First-principles data

We ran DFT (PBEsol) on orthorhombic Al3P2As (Imm2) and found that its longest distance from As to its first shell of neighbours is 2.454 Å. We ran DFT (PBE) on monoclinic In2Ga4PAs5 (Pm) ((001) biaxial strain, ε = +2.4%) and found that its longest distance from As to its first shell of neighbours is 2.714 Å and its strain normal to the (001) plane is -1.167 %. When monoclinic CoAuAs2S2 (P2_1) ((010) biaxial strain, ε = +1.5%) is calculated with DFT (PBE), the longest distance from As to its first shell of neighbours is 2.665 Å and the strain normal to the (010) plane is -1.102 %. When Ga4AsSb3 (Cm) (at 1 GPa) is calculated with r2SCAN meta-GGA, the longest distance from As to its first shell of neighbours is 2.521 Å and the change in volume is -1.667 %. We ran DFT (PBEsol) on orthorhombic InAlAsBi (Pmm2) ((100) biaxial strain, ε = -1%) and found that its longest distance from As to its first shell of neighbours is 2.654 Å and its strain normal to the (100) plane is 0.721 %. When monoclinic Ga5AlP5As (Cm) (at p = 0.5 GPa) is calculated with DFT-LDA, the longest distance from As to its first shell of neighbours is 2.431 Å and the change in volume is -0.605 %. When orthorhombic Ga4P3As (Amm2) (at p = 3 GPa) is calculated with DFT (PBE), the longest distance from As to its first shell of neighbours is 2.425 Å and the change in volume is -3.720 %. We ran r2SCAN meta-GGA on rammelsbergite (nickel diarsenide) (Pnnm) ((001) biaxial strain, ε = -1.6%) and found that its longest distance from As to its first shell of neighbours is 2.443 Å and its strain normal to the (001) plane is 1.475 %. We ran r2SCAN meta-GGA on Pd2As (Cmc21) (-1.5% biaxial strain in the (001) plane) and found that its longest distance from As to its first shell of neighbours is 2.827 Å and its strain normal to the (001) plane is 1.561 %. We ran DFT (PBE) on orthorhombic PbAs2S4 (Pnma) (at p = 3 GPa) and found that its longest distance from As to its first shell of neighbours is 2.649 Å and its change in volume is -9.796 %. When enargite Cu3AsS4 ((001) biaxial strain, ε = +1%) is calculated with DFT (PBE), the longest distance from As to its first shell of neighbours is 2.318 Å and the strain normal to the (001) plane is -0.704 %. When monoclinic In4P2AsSb (Pm) (uniaxial strain ε = -0.75% along [001]) is calculated with r2SCAN meta-GGA, the longest distance from As to its first shell of neighbours is 2.689 Å and the mean transverse strain is 0.209 %. We ran DFT (PBE) on orthorhombic In7PAs3Sb3 (Imm2) and found that its longest distance from As to its first shell of neighbours is 2.709 Å. We ran DFT (PBEsol) on Cd2As3I (C2/c) (+1.5% biaxial strain in the (001) plane) and found that its longest distance from As to its first shell of neighbours is 2.719 Å and its strain normal to the (001) plane is -1.074 %. When orthorhombic In3N2As (Imm2) ((001) biaxial strain, ε = +1%) is calculated with DFT (PBEsol), the longest distance from As to its first shell of neighbours is 2.620 Å and the strain normal to the (001) plane is -1.333 %. We ran DFT (PBE) on monoclinic Nb6AsP5 (C2) (uniaxial strain ε = +1% along [100]) and found that its longest distance from As to its first shell of neighbours is 2.604 Å and its mean transverse strain is -0.222 %. When monoclinic MnMoAs2Cl2 (Cm) ((001) biaxial strain, ε = +2.4%) is calculated with rev-vdW-DF2, the longest distance from As to its first shell of neighbours is 2.730 Å and the strain normal to the (001) plane is -3.740 %. When monoclinic In2B2N3As (Cm) (at p = 10 GPa) is calculated with DFT (PBE), the longest distance from As to its first shell of neighbours is 2.113 Å and the change in volume is -7.065 %. We ran DFT (PBEsol) on monoclinic Nb2AsP (Cm) (uniaxial strain ε = -1% along [001]) and found that its longest distance from As to its first shell of neighbours is 2.608 Å and its mean transverse strain is 0.345 %. We ran DFT (PBEsol) on monoclinic Ga7AlP3As5 (Cm) ((001) biaxial strain, ε = -1.6%) and found that its longest distance from As to its first shell of neighbours is 2.464 Å and its strain normal to the (001) plane is 1.196 %. We ran DFT (PBE) on monoclinic InGaAs2 (Cm) (uniaxial strain ε = +1.2% along [100]) and found that its longest distance from As to its first shell of neighbours is 2.704 Å and its mean transverse strain is -0.293 %. When monoclinic zinc pyroarsenate (C2/m) ((010) biaxial strain, ε = -2.4%) is calculated with DFT (PBE), the longest distance from As to its first shell of neighbours is 1.739 Å and the strain normal to the (010) plane is 2.927 %. When orthorhombic InGaAsSb (Pmm2) ((001) biaxial strain, ε = +1.5%) is calculated with DFT (PBEsol), the longest distance from As to its first shell of neighbours is 2.652 Å and the strain normal to the (001) plane is -1.629 %. We ran DFT (PBE) on orthorhombic InAlPAs (Pmm2) ((001) biaxial strain, ε = -3%) and found that its longest distance from As to its first shell of neighbours is 2.610 Å and its strain normal to the (001) plane is 3.012 %.